r2SCAN meta-GGA run on SrLa3FeN4 in P4/nmm (remark: the magnetic order is undecided) finished: max. atomic moment = 2.54 Bohr magnetons, saturation magnetisation μ_0M_s = 0.00 T, magnitude of the spin polarisation of the Fermi-level density of states = 0.0 %, energy advantage of parallel spin alignment over the best alternative arrangement = -3 meV per magnetic atom